{"formula": "ZrTa5Ru6", "sg": "P2/m", "xc": "DFT-r2SCAN", "interband ε2 (3 eV)": 25, "interband ε2 (5 eV)": 15}
{"formula": "Y2Ru2Sn", "sg": "Immm", "xc": "DFT-r2SCAN", "interband ε2 (3 eV)": 15, "interband ε2 (5 eV)": 7.9}
{"formula": "Sc2Ag3Sn3", "sg": "Pmmm", "xc": "DFT-r2SCAN", "interband ε2 (0.5 eV)": 67, "interband ε2 (0.75 eV)": 54, "interband ε2 (1 eV)": 38, "interband ε2 (1.25 eV)": 35, "interband ε2 (1.5 eV)": 32, "interband ε2 (2 eV)": 24}
{"formula": "CaAuSi", "sg": "Imm2", "xc": "DFT-r2SCAN", "interband ε2 (0.5 eV)": 14, "interband ε2 (0.75 eV)": 18, "interband ε2 (1 eV)": 17, "interband ε2 (1.25 eV)": 13, "interband ε2 (1.5 eV)": 10, "interband ε2 (2 eV)": 14}
{"formula": "Sc5PdAl4", "sg": "P4/mmm", "xc": "DFT-r2SCAN", "interband ε2 (3 eV)": 12, "interband ε2 (5 eV)": 7.9}
{"formula": "EuTl3", "sg": "Pm-3m", "xc": "DFT-r2SCAN", "interband ε2 (3 eV)": 5.3, "interband ε2 (5 eV)": 4.5}
{"formula": "ScZrCd6", "sg": "P-6m2", "xc": "DFT-r2SCAN", "interband ε2 (3 eV)": 9.4, "interband ε2 (5 eV)": 11}
{"formula": "Ag3O", "sg": "P21/m", "xc": "DFT-r2SCAN", "interband ε2 (3 eV)": 7.5, "interband ε2 (5 eV)": 5.1}